Computed values

amorphous SiO<sub>2</sub> (4.1 F nm⁻²), ligand transfer F* + Zn(CH3)2 → CH3* + ZnF(CH3), which hands CH3 to a top Si atom (originally bonded to 3 O and 1 F), 1.45 nm² cell; ωB97M-V//r2SCAN+rVV10 with a CCSD(T) cluster correction (remark: r2SCAN+rVV10 missed its lab check on barriers; one patch of a glass that a learned potential made; the surface is metastable, as it has a lower form); E(TS) − E(adsorbed state) 1.56 eV; transition state energy with respect to the separated reactants 1.16 eV; E<sub>a</sub>,rev (from the adsorbed products) 1.24 eV; overall barrier including desorption (largest rise from any state to a later one) 1.56 eV